Relaxed structures from a DFT study of HNMe2 adsorbed on bare TiC(100)

They can include metastable forms and reference structures, such as a clean host or a free molecule. Learned potentials proposed many of the starting structures, and made any amorphous part.

A slab (C54H7NTi52), relaxed in r2SCAN+rVV10 with the first 52 atoms held:
114
Lattice="11.0156 0 0 0 11.0156 0 0 0 28" pbc="T T F"
C 0 0 5
Ti 2.118 0.424 5
C 4.237 0.847 5
Ti 6.355 1.271 5
C 8.473 1.695 5
Ti 10.592 2.118 5
C 1.695 2.542 5
Ti 3.813 2.966 5
C 5.931 3.389 5
Ti 8.05 3.813 5
C 10.168 4.237 5
Ti 1.271 4.66 5
C 3.389 5.084 5
Ti 5.508 5.508 5
C 7.626 5.931 5
Ti 9.745 6.355 5
C 0.847 6.779 5
Ti 2.966 7.203 5
C 5.084 7.626 5
Ti 7.203 8.05 5
C 9.321 8.473 5
Ti 0.424 8.897 5
C 2.542 9.321 5
Ti 4.66 9.745 5
C 6.779 10.168 5
Ti 8.897 10.592 5
Ti 0 0 7.16
C 2.118 0.424 7.16
Ti 4.237 0.847 7.16
C 6.355 1.271 7.16
Ti 8.473 1.695 7.16
C 10.592 2.118 7.16
Ti 1.695 2.542 7.16
C 3.813 2.966 7.16
Ti 5.931 3.389 7.16
C 8.05 3.813 7.16
Ti 10.168 4.237 7.16
C 1.271 4.66 7.16
Ti 3.389 5.084 7.16
C 5.508 5.508 7.16
Ti 7.626 5.931 7.16
C 9.745 6.355 7.16
Ti 0.847 6.779 7.16
C 2.966 7.203 7.16
Ti 5.084 7.626 7.16
C 7.203 8.05 7.16
Ti 9.321 8.473 7.16
C 0.424 8.897 7.16
Ti 2.542 9.321 7.16
C 4.66 9.745 7.16
Ti 6.779 10.168 7.16
C 8.897 10.592 7.16
Ti 2.119 0.423 9.293
C 4.236 0.847 9.321
Ti 6.355 1.272 9.292
C 8.473 1.696 9.319
Ti 10.591 2.12 9.292
C 1.694 2.542 9.321
Ti 3.813 2.966 9.294
C 5.931 3.389 9.321
Ti 8.051 3.812 9.293
C 10.168 4.236 9.32
Ti 1.271 4.659 9.291
C 3.39 5.084 9.32
Ti 5.507 5.508 9.292
C 7.627 5.933 9.323
Ti 9.742 6.367 9.304
C 0.846 6.78 9.322
Ti 2.967 7.204 9.292
C 5.083 7.626 9.319
Ti 7.214 8.053 9.303
C 9.321 8.473 9.323
Ti 0.411 8.895 9.304
C 2.542 9.321 9.32
Ti 4.659 9.744 9.293
C 6.78 10.167 9.321
Ti 8.899 10.58 9.303
C 11.014 11.013 9.323
Ti 0.003 0.005 11.39
Ti 4.236 0.847 11.397
Ti 8.473 1.693 11.393
Ti 1.695 2.542 11.397
Ti 5.931 3.389 11.397
Ti 10.168 4.239 11.395
Ti 3.39 5.084 11.396
Ti 7.621 5.926 11.391
Ti 0.855 6.772 11.386
Ti 5.085 7.627 11.393
Ti 2.54 9.32 11.396
Ti 6.772 10.173 11.391
C 2.118 0.425 11.505
C 6.354 1.272 11.505
C 10.593 2.117 11.506
C 3.813 2.966 11.504
C 8.049 3.814 11.506
C 1.273 4.66 11.504
C 5.508 5.508 11.505
C 9.751 6.342 11.51
C 2.967 7.2 11.504
C 7.189 8.051 11.507
Ti 9.316 8.475 11.516
C 0.437 8.899 11.517
C 4.66 9.746 11.505
C 8.892 10.604 11.504
H 10.338 7.944 13.899
N 9.423 8.385 13.86
H 8.515 6.505 14.074
H 10.326 10.26 14.153
H 7.454 7.89 14.38
H 8.585 10.221 14.429
C 8.46 7.497 14.524
C 9.513 9.666 14.57
H 8.666 7.412 15.598
H 9.688 9.519 15.643

A slab (C54H7NTi52), relaxed in r2SCAN+rVV10 with the first 52 atoms held:
114
Lattice="11.0156 0 0 0 11.0156 0 0 0 28" pbc="T T F"
C 0 0 5
Ti 2.118 0.424 5
C 4.237 0.847 5
Ti 6.355 1.271 5
C 8.473 1.695 5
Ti 10.592 2.118 5
C 1.695 2.542 5
Ti 3.813 2.966 5
C 5.931 3.389 5
Ti 8.05 3.813 5
C 10.168 4.237 5
Ti 1.271 4.66 5
C 3.389 5.084 5
Ti 5.508 5.508 5
C 7.626 5.931 5
Ti 9.745 6.355 5
C 0.847 6.779 5
Ti 2.966 7.203 5
C 5.084 7.626 5
Ti 7.203 8.05 5
C 9.321 8.473 5
Ti 0.424 8.897 5
C 2.542 9.321 5
Ti 4.66 9.745 5
C 6.779 10.168 5
Ti 8.897 10.592 5
Ti 0 0 7.16
C 2.118 0.424 7.16
Ti 4.237 0.847 7.16
C 6.355 1.271 7.16
Ti 8.473 1.695 7.16
C 10.592 2.118 7.16
Ti 1.695 2.542 7.16
C 3.813 2.966 7.16
Ti 5.931 3.389 7.16
C 8.05 3.813 7.16
Ti 10.168 4.237 7.16
C 1.271 4.66 7.16
Ti 3.389 5.084 7.16
C 5.508 5.508 7.16
Ti 7.626 5.931 7.16
C 9.745 6.355 7.16
Ti 0.847 6.779 7.16
C 2.966 7.203 7.16
Ti 5.084 7.626 7.16
C 7.203 8.05 7.16
Ti 9.321 8.473 7.16
C 0.424 8.897 7.16
Ti 2.542 9.321 7.16
C 4.66 9.745 7.16
Ti 6.779 10.168 7.16
C 8.897 10.592 7.16
Ti 2.119 0.423 9.293
C 4.236 0.847 9.321
Ti 6.356 1.272 9.292
C 8.473 1.696 9.319
Ti 10.591 2.12 9.292
C 1.694 2.542 9.321
Ti 3.813 2.966 9.294
C 5.931 3.389 9.321
Ti 8.051 3.812 9.293
C 10.169 4.236 9.319
Ti 1.271 4.659 9.291
C 3.39 5.084 9.32
Ti 5.507 5.508 9.292
C 7.627 5.933 9.323
Ti 9.742 6.367 9.304
C 0.846 6.78 9.322
Ti 2.967 7.204 9.292
C 5.083 7.626 9.319
Ti 7.214 8.053 9.303
C 9.321 8.473 9.323
Ti 0.411 8.895 9.304
C 2.542 9.321 9.32
Ti 4.659 9.744 9.293
C 6.78 10.167 9.321
Ti 8.899 10.58 9.303
C -0.001 11.013 9.323
Ti 0.003 0.005 11.39
Ti 4.236 0.847 11.397
Ti 8.474 1.693 11.393
Ti 1.695 2.542 11.397
Ti 5.931 3.389 11.398
Ti 10.169 4.238 11.394
Ti 3.39 5.084 11.396
Ti 7.621 5.926 11.391
Ti 0.855 6.772 11.386
Ti 5.085 7.627 11.394
Ti 2.54 9.32 11.396
Ti 6.772 10.173 11.391
C 2.119 0.425 11.505
C 6.354 1.272 11.505
C 10.593 2.117 11.506
C 3.814 2.966 11.504
C 8.049 3.814 11.506
C 1.274 4.66 11.504
C 5.508 5.508 11.505
C 9.752 6.342 11.508
C 2.967 7.2 11.504
C 7.189 8.051 11.508
Ti 9.315 8.475 11.516
C 0.437 8.9 11.518
C 4.66 9.746 11.505
C 8.892 10.604 11.503
H 10.36 8.013 13.906
N 9.414 8.383 13.862
H 8.645 6.441 14.055
H 10.168 10.322 14.172
H 7.483 7.745 14.366
H 8.435 10.147 14.434
C 8.514 7.422 14.513
C 9.401 9.663 14.58
H 8.718 7.344 15.588
H 9.577 9.523 15.653

A slab (C54H7NTi52), relaxed in r2SCAN+rVV10 with the first 52 atoms held:
114
Lattice="11.0156 0 0 0 11.0156 0 0 0 28" pbc="T T F"
C 0 0 5
Ti 2.118 0.424 5
C 4.237 0.847 5
Ti 6.355 1.271 5
C 8.473 1.695 5
Ti 10.592 2.118 5
C 1.695 2.542 5
Ti 3.813 2.966 5
C 5.931 3.389 5
Ti 8.05 3.813 5
C 10.168 4.237 5
Ti 1.271 4.66 5
C 3.389 5.084 5
Ti 5.508 5.508 5
C 7.626 5.931 5
Ti 9.745 6.355 5
C 0.847 6.779 5
Ti 2.966 7.203 5
C 5.084 7.626 5
Ti 7.203 8.05 5
C 9.321 8.473 5
Ti 0.424 8.897 5
C 2.542 9.321 5
Ti 4.66 9.745 5
C 6.779 10.168 5
Ti 8.897 10.592 5
Ti 0 0 7.16
C 2.118 0.424 7.16
Ti 4.237 0.847 7.16
C 6.355 1.271 7.16
Ti 8.473 1.695 7.16
C 10.592 2.118 7.16
Ti 1.695 2.542 7.16
C 3.813 2.966 7.16
Ti 5.931 3.389 7.16
C 8.05 3.813 7.16
Ti 10.168 4.237 7.16
C 1.271 4.66 7.16
Ti 3.389 5.084 7.16
C 5.508 5.508 7.16
Ti 7.626 5.931 7.16
C 9.745 6.355 7.16
Ti 0.847 6.779 7.16
C 2.966 7.203 7.16
Ti 5.084 7.626 7.16
C 7.203 8.05 7.16
Ti 9.321 8.473 7.16
C 0.424 8.897 7.16
Ti 2.542 9.321 7.16
C 4.66 9.745 7.16
Ti 6.779 10.168 7.16
C 8.897 10.592 7.16
Ti 2.119 0.423 9.292
C 4.236 0.847 9.32
Ti 6.356 1.273 9.292
C 8.473 1.695 9.32
Ti 10.591 2.119 9.293
C 1.695 2.542 9.321
Ti 3.813 2.966 9.294
C 5.932 3.389 9.321
Ti 8.051 3.812 9.293
C 10.169 4.236 9.319
Ti 1.271 4.66 9.292
C 3.39 5.084 9.321
Ti 5.507 5.509 9.292
C 7.627 5.933 9.323
Ti 9.743 6.367 9.303
C 0.846 6.779 9.321
Ti 2.967 7.203 9.292
C 5.083 7.626 9.32
Ti 7.215 8.052 9.304
C 9.321 8.473 9.323
Ti 0.412 8.894 9.303
C 2.543 9.321 9.319
Ti 4.658 9.744 9.292
C 6.781 10.167 9.321
Ti 8.9 10.58 9.304
C 11.014 11.014 9.322
Ti 0.004 0.005 11.39
Ti 4.235 0.848 11.396
Ti 8.474 1.693 11.396
Ti 1.695 2.542 11.397
Ti 5.931 3.389 11.397
Ti 10.168 4.238 11.394
Ti 3.39 5.084 11.397
Ti 7.623 5.926 11.391
Ti 0.853 6.774 11.391
Ti 5.086 7.627 11.395
Ti 2.54 9.32 11.393
Ti 6.77 10.174 11.386
C 2.118 0.424 11.505
C 6.353 1.272 11.504
C 10.594 2.118 11.505
C 3.813 2.966 11.504
C 8.049 3.814 11.506
C 1.272 4.66 11.505
C 5.508 5.507 11.506
C 9.751 6.343 11.507
C 2.966 7.201 11.505
C 7.188 8.05 11.511
Ti 9.325 8.47 11.515
C 0.437 8.897 11.505
C 4.66 9.747 11.503
C 8.893 10.606 11.515
N 9.194 8.55 13.858
H 8.396 9.178 13.889
H 7.897 6.917 14.09
H 10.472 10.193 14.138
H 9.606 6.565 14.393
H 0.198 8.616 14.423
C 8.816 7.303 14.534
C 10.305 9.202 14.562
H 8.653 7.461 15.607
H 10.097 9.303 15.633

A slab (C54H7NTi52), relaxed in rev-vdW-DF2 with the first 52 atoms held:
114
Lattice="11.0101 0 0 0 11.0101 0 0 0 27.986" pbc="T T F"
C 0 0 4.998
Ti 2.117 0.424 4.998
C 4.235 0.847 4.998
Ti 6.352 1.27 4.998
C 8.469 1.694 4.998
Ti 10.587 2.117 4.998
C 1.694 2.541 4.998
Ti 3.811 2.965 4.998
C 5.928 3.387 4.998
Ti 8.046 3.811 4.998
C 10.163 4.235 4.998
Ti 1.27 4.658 4.998
C 3.387 5.082 4.998
Ti 5.505 5.505 4.998
C 7.622 5.928 4.998
Ti 9.74 6.352 4.998
C 0.847 6.776 4.998
Ti 2.965 7.199 4.998
C 5.082 7.622 4.998
Ti 7.199 8.046 4.998
C 9.316 8.469 4.998
Ti 0.424 8.893 4.998
C 2.541 9.316 4.998
Ti 4.658 9.74 4.998
C 6.776 10.163 4.998
Ti 8.893 10.587 4.998
Ti 0 0 7.156
C 2.117 0.424 7.156
Ti 4.235 0.847 7.156
C 6.352 1.27 7.156
Ti 8.469 1.694 7.156
C 10.587 2.117 7.156
Ti 1.694 2.541 7.156
C 3.811 2.965 7.156
Ti 5.928 3.387 7.156
C 8.046 3.811 7.156
Ti 10.163 4.235 7.156
C 1.27 4.658 7.156
Ti 3.387 5.082 7.156
C 5.505 5.505 7.156
Ti 7.622 5.928 7.156
C 9.74 6.352 7.156
Ti 0.847 6.776 7.156
C 2.965 7.199 7.156
Ti 5.082 7.622 7.156
C 7.199 8.046 7.156
Ti 9.316 8.469 7.156
C 0.424 8.893 7.156
Ti 2.541 9.316 7.156
C 4.658 9.74 7.156
Ti 6.776 10.163 7.156
C 8.893 10.587 7.156
Ti 2.118 0.423 9.285
C 4.234 0.847 9.313
Ti 6.352 1.272 9.285
C 8.469 1.694 9.313
Ti 10.586 2.118 9.286
C 1.694 2.541 9.314
Ti 3.811 2.964 9.287
C 5.929 3.388 9.314
Ti 8.047 3.81 9.286
C 10.164 4.234 9.312
Ti 1.27 4.657 9.286
C 3.388 5.082 9.314
Ti 5.505 5.506 9.286
C 7.624 5.93 9.315
Ti 9.738 6.363 9.296
C 0.846 6.776 9.314
Ti 2.966 7.199 9.286
C 5.081 7.622 9.313
Ti 7.211 8.048 9.296
C 9.316 8.469 9.318
Ti 0.412 8.89 9.295
C 2.541 9.316 9.312
Ti 4.656 9.739 9.285
C 6.777 10.162 9.314
Ti 8.896 10.575 9.296
C 11.009 11.009 9.315
Ti 0.004 0.005 11.382
Ti 4.233 0.847 11.388
Ti 8.469 1.692 11.388
Ti 1.694 2.541 11.389
Ti 5.928 3.388 11.389
Ti 10.164 4.236 11.385
Ti 3.388 5.081 11.389
Ti 7.619 5.923 11.382
Ti 0.853 6.771 11.383
Ti 5.083 7.624 11.387
Ti 2.539 9.315 11.385
Ti 6.767 10.169 11.378
C 2.117 0.424 11.505
C 6.35 1.271 11.504
C 10.588 2.117 11.505
C 3.811 2.965 11.504
C 8.045 3.812 11.505
C 1.272 4.657 11.505
C 5.505 5.505 11.506
C 9.746 6.34 11.507
C 2.964 7.198 11.505
C 7.185 8.045 11.511
Ti 9.32 8.466 11.501
C 0.437 8.892 11.505
C 4.657 9.742 11.503
C 8.888 10.6 11.514
N 9.191 8.551 13.859
H 8.37 9.166 13.882
H 7.919 6.886 14.098
H 10.428 10.239 14.129
H 9.647 6.565 14.399
H 0.212 8.672 14.414
C 8.839 7.294 14.541
C 10.291 9.236 14.558
H 8.674 7.45 15.623
H 10.086 9.335 15.639

A slab (C54H7NTi52), relaxed in vdW-DF2 with the first 52 atoms held:
114
Lattice="11.2415 0 0 0 11.2415 0 0 0 28.574" pbc="T T F"
C 0 0 5.103
Ti 2.161 0.433 5.103
C 4.324 0.864 5.103
Ti 6.485 1.297 5.103
C 8.647 1.73 5.103
Ti 10.809 2.161 5.103
C 1.73 2.594 5.103
Ti 3.891 3.027 5.103
C 6.053 3.459 5.103
Ti 8.215 3.891 5.103
C 10.376 4.324 5.103
Ti 1.297 4.755 5.103
C 3.459 5.188 5.103
Ti 5.621 5.621 5.103
C 7.782 6.053 5.103
Ti 9.945 6.485 5.103
C 0.864 6.918 5.103
Ti 3.027 7.351 5.103
C 5.188 7.782 5.103
Ti 7.351 8.215 5.103
C 9.512 8.647 5.103
Ti 0.433 9.079 5.103
C 2.594 9.512 5.103
Ti 4.755 9.945 5.103
C 6.918 10.376 5.103
Ti 9.079 10.809 5.103
Ti 0 0 7.307
C 2.161 0.433 7.307
Ti 4.324 0.864 7.307
C 6.485 1.297 7.307
Ti 8.647 1.73 7.307
C 10.809 2.161 7.307
Ti 1.73 2.594 7.307
C 3.891 3.027 7.307
Ti 6.053 3.459 7.307
C 8.215 3.891 7.307
Ti 10.376 4.324 7.307
C 1.297 4.755 7.307
Ti 3.459 5.188 7.307
C 5.621 5.621 7.307
Ti 7.782 6.053 7.307
C 9.945 6.485 7.307
Ti 0.864 6.918 7.307
C 3.027 7.351 7.307
Ti 5.188 7.782 7.307
C 7.351 8.215 7.307
Ti 9.512 8.647 7.307
C 0.433 9.079 7.307
Ti 2.594 9.512 7.307
C 4.755 9.945 7.307
Ti 6.918 10.376 7.307
C 9.079 10.809 7.307
Ti 2.163 0.432 9.477
C 4.323 0.865 9.511
Ti 6.486 1.299 9.476
C 8.647 1.731 9.51
Ti 10.808 2.163 9.477
C 1.729 2.595 9.511
Ti 3.891 3.027 9.479
C 6.053 3.458 9.511
Ti 8.216 3.89 9.477
C 10.377 4.322 9.51
Ti 1.297 4.755 9.477
C 3.459 5.189 9.511
Ti 5.62 5.622 9.477
C 7.784 6.056 9.513
Ti 9.942 6.5 9.491
C 0.863 6.919 9.513
Ti 3.028 7.351 9.478
C 5.188 7.782 9.511
Ti 7.365 8.218 9.492
C 9.512 8.647 9.516
Ti 0.418 9.076 9.491
C 2.595 9.512 9.51
Ti 4.754 9.943 9.477
C 6.92 10.375 9.513
Ti 9.083 10.794 9.492
C 11.24 11.239 9.513
Ti 0.006 0.009 11.612
Ti 4.322 0.865 11.619
Ti 8.647 1.727 11.617
Ti 1.73 2.595 11.62
Ti 6.053 3.458 11.62
Ti 10.377 4.326 11.616
Ti 3.46 5.188 11.62
Ti 7.777 6.045 11.612
Ti 0.873 6.912 11.615
Ti 5.191 7.784 11.619
Ti 2.592 9.511 11.617
Ti 6.909 10.384 11.61
C 2.161 0.433 11.733
C 6.483 1.298 11.732
C 10.81 2.161 11.733
C 3.891 3.027 11.732
C 8.213 3.892 11.733
C 1.298 4.756 11.733
C 5.62 5.619 11.732
C 9.95 6.473 11.734
C 3.027 7.348 11.733
C 7.335 8.212 11.745
C 0.446 9.08 11.739
C 4.755 9.947 11.732
C 9.074 10.824 11.739
Ti 9.518 8.645 11.755
N 9.39 8.726 14.195
H 8.45 9.121 14.242
H 10.212 10.663 14.426
H 8.576 6.789 14.491
H 0.101 9.331 14.736
H 10.314 6.911 14.778
C 9.358 7.417 14.914
C 10.319 9.676 14.876
H 10.105 9.747 15.949
H 9.172 7.554 15.986
